Calculated properties

V4Mn3PbO12 (#204) / PBE / atomic volume: 10.5 Å^3/atom
WTiGe (#189), 6 GPa / PBEsol / mean density of states in a window of roughly ±0.2 eV centred on EF: 0.871 states/eV per atom
NbZrSrBaO6 (#99), +2.4% (100) biaxial strain, out-of-plane dimension fixed / PET-OMAD-S (machine-learned potential) / energy relative to the unstrained structure: 19.02 meV/atom / ⟨σ∥⟩ (tension positive): 8.612 GPa
Co2AgAl (Fm-3m) / PW91 / mean density of states in a window of roughly ±0.2 eV centred on EF: 1.251 states/eV per atom / mean carrier speed at the Fermi energy: 2.168 10⁵ m/s / spin polarisation in the vicinity of the Fermi level: -66.78 % / maximum spin magnetic moment on a single atom: 0.728 Bohr magnetons